Simulation summary

DFT-r2SCAN gives LaCu2SnSb [P4/nmm] a formation energy from the elements of -0.60 eV per atom. DFT-HSE06 gives a neutral Ta-on-Co antisite defect (Ta_Co) in Ti₂Ta₂Co [I4/mmm, no. 139] (25-atom cell) (remark: doubtful: the result may have an error that comes from the set-up or the analysis) a total spin magnetic moment of the cell of 0.646 μ_B.